Crystal  Symmetry  System  Method  Remark  Result
tetragonal Sr$_2$Ca$_2$P$_2$O  No. 139  (103) facet, outermost layer a half layer of Sr$_2$Ca, subsurface P, from the bulk band edges  HSE06  -  IP 2.21 eV
monoclinic Sr$_2$MgTeO$_6$  No. 12  point defect H$_\text{i}$, in the growth that favours it most  r²SCAN with HSE06 band edges  further charges may be stable  formation energy with the Fermi level at midgap 0.98 eV
Zr$_2$Co$_{0.75}$Ir$_{0.25}$  No. 140  statistically disordered mixed crystal  r2SCAN  -  mean atomic volume 19.1 A^3/atom
orthorhombic Ga$_4$SnO$_7$  No. 31  point defect Sb$_\text{Sn}$  r²SCAN with HSE06 band edges  further charges may be stable  ε(1+/0) − E$_v$ 2.66 eV; E$_c$ − ε(1+/0) 1.24 eV
Cu3PSe4  I-42m  Sb on Se's site, in the growth that favours it most  r²SCAN with HSE06 band edges  further charges may be stable  formation energy with the Fermi level at midgap 1.36 eV
rhombohedral B$_4$C  No. 166  point defect V$_\text{C}$, site 3a at 0 0 0  HSE06  -  ε(0/1-) − E$_v$ 1.59 eV; E$_c$ − ε(0/1-) 0.94 eV; ε(1-/2-) − E$_v$ 2.40 eV; E$_c$ − ε(1-/2-) 0.13 eV
monoclinic SrAl$_2$GeO$_6$  No. 15  point defect O$_\text{i}$, in the growth that favours it most  r²SCAN with HSE06 band edges  -  E$_{form}$ at the VBM (q = +2) 1.49 eV; E$_{form}$ at the VBM (q = +1) 1.69 eV; E$_{form}$ at the VBM (q = 0) 2.43 eV; E$_{form}$ at the VBM (q = -1) 5.50 eV; E$_{form}$ at the VBM (q = -2) 7.94 eV
monoclinic HfO$_2$  -  Ca$_\text{Hf}$–Nb$_\text{Hf}$ complex  HSE06  -  binding energy (E$_F$ at midgap, energy released on pairing) 0.67 eV; binding energy (E$_F$ at the CBM, energy released on pairing) -0.39 eV
rhombohedral Sr$_2$Pd$_3$Ge  No. 166  (10$\bar{1}$1) facet, outermost layer Pd, subsurface Sr  r2SCAN  -  work function φ 2.94 eV
kiddcreekite (Cu$_6$SnWS$_8$)  -  point defect S$_\text{i}$, in the growth that favours it most  r²SCAN with HSE06 band edges  further charges may be stable  E$_{form}$ at the VBM (q = 0) 1.92 eV; E$_{form}$ at the VBM (q = -1) 3.57 eV
Au3SbS3  R3c  interstitial H  r²SCAN with HSE06 band edges  -  ε(1+/0) − E$_v$ 1.46 eV; E$_c$ − ε(1+/0) 0.55 eV; ε(0/1-) − E$_v$ 1.63 eV; E$_c$ − ε(0/1-) 0.38 eV
orthorhombic AgI$_3$O$_8$  No. 30  point defect V$_\text{Ag}$, site 2a at 0 0 0  r²SCAN with HSE06 band edges  further charges may be stable  ε(0/1-) − E$_v$ 0.94 eV; E$_c$ − ε(0/1-) 2.79 eV
zircon (ZrSiO$_4$)  -  La$_\text{Zr}$–N$_\text{O}$ complex  r2SCAN  -  lowest obtained energy ΔE$_{min}$ at 4.06 Å defect spacing and charge -2, measured from the closest-pair configuration -0.41 eV; lowest obtained energy ΔE$_{min}$ at 4.25 Å defect spacing and charge -2, measured from the closest-pair configuration -0.34 eV; lowest obtained energy ΔE$_{min}$ at 4.37 Å defect spacing and charge -2, measured from the closest-pair configuration -0.43 eV; lowest obtained energy ΔE$_{min}$ at 4.55 Å defect spacing and charge -2, measured from the closest-pair configuration -0.23 eV; lowest obtained energy ΔE$_{min}$ at 4.91 Å defect spacing and charge -2, measured from the closest-pair configuration -0.35 eV
triclinic Y$_4$Hf$_3$O$_{12}$  No. 2  (01$\bar{1}$) facet, outermost layer O, subsurface O, O, O and O, from the bulk band edges  HSE06  -  CBM depth below vacuum 1.11 eV
Cu4Ga3AlSe8  P1  (112) surface, ending in Cu2GaAlSe4 over Cu2Ga2Se4, from the bulk band edges  r2SCAN  -  CBM depth below vacuum 4.38 eV
triclinic Gd$_2$W$_4$O$_{15}$  No. 2  (010) facet, outermost layer O, subsurface O and W, from the bulk band edges  r2SCAN  -  IP 7.98 eV
Cu2CdGeTe2Se2  C2  (11-1) surface, ending in CuSe over CuTe, from the bulk band edges  r²SCAN+rVV10  -  CBM depth below vacuum 5.20 eV
monoclinic Sr$_2$Zn$_2$As$_3$  No. 12  (111) facet, outermost layer Sr, subsurface Zn  r2SCAN  -  Sr surface-atom displacement along the outward normal, referenced to the slab center -0.32 Å
HfS$_{0.741}$Se$_{1.259}$  No. 164  statistically disordered mixed crystal  r²SCAN+rVV10  -  mean atomic volume 24.3 A^3/atom
monoclinic CaGe$_4$O$_9$  No. 5  point defect V$_\text{Ge}$, site 4c at 0.22 0.29 0.32  HSE06  further charges may be stable  ε(0/1-) − E$_v$ 2.91 eV; E$_c$ − ε(0/1-) 2.25 eV; ε(1-/2-) − E$_v$ 3.04 eV; E$_c$ − ε(1-/2-) 2.13 eV; ε(2-/4-) − E$_v$ 3.23 eV; E$_c$ − ε(2-/4-) 1.93 eV
LaMgPt  P-62m  (11-20) surface, ending in half a plane of Mg over 2 La  r2SCAN  -  work function φ 2.61 eV
monoclinic KEr(SO$_4$)$_2$  No. 14  (010) facet, outermost layer O, subsurface K, from the bulk band edges  HSE06  4f levels left out  IP 7.98 eV
tetragonal BiF$_5$  No. 87  point defect Zr$_\text{Bi}$, in equilibrium with the phases into which the crystal would decompose  r²SCAN+rVV10 with HSE06 band edges  -  E$_{form}$ at the VBM (q = +1) 0.52 eV; E$_{form}$ at the VBM (q = 0) 1.72 eV; E$_{form}$ at the VBM (q = -1) 4.51 eV
rhombohedral ThNF  No. 166  point defect N$_\text{i}$, in the growth that favours it most  r²SCAN with HSE06 band edges  -  formation energy with the Fermi level at midgap 2.67 eV
BeCN2  I-42d  (310) surface, ending in Be over N, from the bulk band edges  HSE06  -  CBM depth below vacuum 2.04 eV
triclinic MnMo$_2$F$_{12}$  No. 2  (011) facet, outermost layer F, subsurface F and F, from the bulk band edges  HSE06  -  IP 8.55 eV
D022 HfGa$_3$  No. 139  (001) facet, outermost layer 2 Ga, subsurface HfGa  r2SCAN  -  work function φ 4.65 eV
chalcostibite CuSbS2  Pnma  N on S's site, site 4c at 0.12 0.25 0.32  r²SCAN+rVV10 with HSE06 band edges  further charges may be stable  unpaired-electron count n$_{unp}$ at a net charge of 0 1; unpaired-electron count n$_{unp}$ at a net charge of -1 0.00
γ-GaSe  No. 160  point defect H$_\text{i}$  HSE06  -  ε(1+/1-) − E$_v$ 0.80 eV; E$_c$ − ε(1+/1-) 1.03 eV
monoclinic Ca$_2$Bi$_2$O$_5$  No. 14  point defect V$_\text{Bi}$  r²SCAN with HSE06 band edges  By its imaginary polar vibration the perfect crystal would distort at 0 K, and these numbers are for the undistorted form  unpaired-electron count n$_{unp}$ at a net charge of -1 0.00; unpaired-electron count n$_{unp}$ at a net charge of -2 1; unpaired-electron count n$_{unp}$ at a net charge of -3 0.00
monoclinic Sr$_3$Al$_2$P$_4$  No. 15  hole self-trapping  r2SCAN  no self-trapped carrier was found  self-trapping energy 0.00 eV
triclinic Hf$_3$ZrO$_8$  No. 2  point defect Zr$_\text{i}$, in the growth that favours it most  r²SCAN with HSE06 band edges  further charges may be stable  E$_{form}$ at the VBM (q = +4) -9.85 eV; E$_{form}$ at the VBM (q = +3) -6.87 eV; E$_{form}$ at the VBM (q = +2) -3.28 eV; E$_{form}$ at the VBM (q = +1) 0.74 eV; E$_{form}$ at the VBM (q = 0) 4.96 eV; E$_{form}$ at the VBM (q = -1) 10.09 eV